Computed values

Task: estimate the DFT-PBEsol result for a single Rh adatom on Rh(111) with 25% of the surface-layer atoms replaced by In (remark: not checked against measurements; the added element's arrangement is assumed).
Answer: hopping diffusion barrier in the easiest direction 0.681 eV

Q: What does DFT-PBEsol give for a single Mo adatom on W(110) with Ge in a quarter of its top layer (remark: not checked against measurements; the adatom is metastable, as it's lower once it enters or rearranges the surface; the added element's arrangement is assumed)?
A: The hopping diffusion barrier in the easiest direction is 0.895 eV and the barrier for exchange with a surface atom is 0.304 eV.

Task: estimate the RPBE result for a single Mo adatom on Cu(111) with a quarter monolayer of S (remark: not checked against measurements; the added element's arrangement is assumed).
Answer: hopping diffusion barrier in the easiest direction 1.577 eV

Task: estimate the DFT-PBEsol result for one iridium atom adsorbed on a graphene sheet (remark: the same calculation in r2SCAN+rVV10 missed its lab check on barriers).
Answer: hopping diffusion barrier in the easiest direction 0.061 eV